First-principles data

Task: estimate the PBEsol + Kubo-Greenwood result for randomly placed Mg atoms on Mo sites in Mo (Im-3m) (6.0 per 100 lattice sites, atoms at rest, averaged over directions).
Answer: residual resistivity ρ0 32.7 μΩ-cm and concentration-normalised residual resistivity of the defects 5.5 μΩ cm per % of sites